| Formula | Symmetry | Functional | Density of states within about 0.4 eV of the Fermi energy [states/eV per atom] |
|---|---|---|---|
| BAl₃N₂As₂ | Cm | rMS-RPBEl | 0.039 |